{"compound": "Ti5Pt5Ge3Si2", "space_group": "R3m", "method": "SevenNet-0 (machine-learned potential)", "shear modulus (Hill average) [GPa]": 20.59, "Young's modulus (Hill average) [GPa]": 59.03, "elastic constant C11 [GPa]": 178.2, "elastic constant C12 [GPa]": 134.1, "elastic constant C13 [GPa]": 132.3, "elastic constant C33 [GPa]": 180.2}